Simulation summary

InAl3Ga4As6Sb2 [Cm] (+1.2% uniaxial strain along [100]) was studied in HSE, where its calculated band-gap energy equals 1.0 eV.

Within HSE06@PBE, HgCd5S3Se3 [P3m1] is found to have a calculated band-gap energy of 1.2 eV.

Ag2LiPCl6 [R3] was studied in PBEsol+D3, where its calculated band-gap energy equals 2.9 eV.

TaLaBa2O6 [C2/m] (+1% uniaxial strain along [100]) was studied in LDA, where its calculated band-gap energy equals 3.5 eV.